Simulation summary

With r²SCAN, we obtain for C3 Ta1 W2 [P-62m, hexagonal] a net spin moment of 0.00 μB/atom. Calculations on orthorhombic Y<sub>2</sub>W<sub>3</sub>O<sub>12</sub> with r2SCAN+U yield a bulk elastic modulus of 35 GPa.